[r2SCAN+rVV10] one Nb adatom at the triangular-microfaceted B step of the Cu(111) surface (remark: this method missed its lab check on metal adatoms; functionals disagree on its spin; one such structure, met by chance): adsorption energy from the free atom, once it has entered or rearranged the surface = -4.907 eV